Calculated properties

Compound	Symmetry	System	measured	Functional	Remark	Result
GaNi2Pt	No. 123	-	-	r2SCAN meta-GGA	-	largest atomic moment 0.51 μB; magnetisation 0.22 T; size of the spin polarisation at Fermi level 55 %; lead of parallel spins over the best other order 37 meV per magnetic atom
Rb4H4Te2O10·10H2O	No. 2	-	-	HSE06 hybrid DFT	-	calculated least direct gap 5.30 eV
GeZr2	No. 140	-	-	r2SCAN meta-GGA	-	formation energy -0.81 eV per atom
CaZn2	No. 194	-	CaZn2 (Imma): formation enthalpy -22.5 kcal/mol (298 K)	r2SCAN meta-GGA	-	formation energy -0.30 eV per atom
S4SnZn2	No. 121	-	-	HSE06 hybrid DFT	-	net magnetic moment 0.00 μB per atom
Ni3Ga	Pm-3m	-	-	r2SCAN, harmonic	-	lowest optical phonon at Γ (negative if imaginary) by r2SCAN 183 cm⁻¹; highest phonon at Γ without the LO shift by r2SCAN 289 cm⁻¹; lowest phonon among the waves that double the cell (negative if imaginary) by r2SCAN 120 cm⁻¹; most imaginary phonon (negative, or 0 if there is none) by r2SCAN 0 cm⁻¹; top of the phonon spectrum by r2SCAN 295 cm⁻¹; mean phonon frequency by r2SCAN 195 cm⁻¹
Ta2AuAl3	P63/mmc	-	-	r2SCAN meta-GGA	-	excess of the states just below the Fermi level over those just above 38.8 %; density of states on the side that has fewer 0.15 per eV per atom
HgSe2Zn	No. 160	-	-	r2SCAN+rVV10	-	volume 25.5 Å³ per atom
LiSbSr	No. 62	(102) facet	-	r2SCAN meta-GGA	perhaps lowered by a distortion	surface energy 0.65 J/m²
BGeNaO4	No. 82	-	-	HSE06 hybrid DFT	-	calculated band gap 6.53 eV
MnScSn2	No. 55	-	-	r2SCAN meta-GGA	-	calculated band gap 0.00 eV
MgO8Ti4	No. 216	(100) facet	-	r2SCAN meta-GGA	-	work function 3.20 eV
Sb2Ti5Zn	No. 140	-	-	r2SCAN+rVV10	-	density 6.54 g/cm³; energy above competing phases -12 meV/atom; cohesive energy 4.50 eV/atom; states at Fermi level 0.69 per eV per atom
MoV3W	No. 12	-	-	r2SCAN meta-GGA	-	calculated band gap 0.00 eV
Ti2Fe3Pt3	Pmmm	-	-	r2SCAN meta-GGA	-	largest atomic moment 2.81 μB; magnetisation 0.60 T; size of the spin polarisation at Fermi level 86 %; lead of parallel spins over the best other order 88 meV per magnetic atom
AlCu2InS3Se	No. 1	-	-	r2SCAN meta-GGA	-	shear modulus 30 GPa; Young's modulus 80.4 GPa